First-principles data

half-Heusler HfIrBi (F-43m) by DFT-HSE06 => theoretical E_gap 0.06 eV
C12H13CdCl2N5 (P-1, no. 2) by DFT-HSE06 => theoretical E_gap 4.04 eV
RbCr3O8 (rubidium chromium oxide) (C2/m, no. 12) by DFT-HSE06 => theoretical E_gap 3.14 eV
C12H22ClNO4 (P2_1, no. 4) by DFT-HSE06 => theoretical E_gap 6.30 eV